Calculated properties

Calculations on an extra Bi atom in amorphous W50Si20N30 (relaxed from the largest voids, mean over sites) with r2SCAN (remark: a learned potential made the glass) yield a Bi Bader charge at the local minimum of 0.10 e, a volume of the Bader basin of Bi at its resting site of 21.9 Å^3, a Bi magmom, relaxed site of 0 Bohr magnetons and a nearest-neighbor distance of Bi in the relaxed structure of 2.70 angstrom.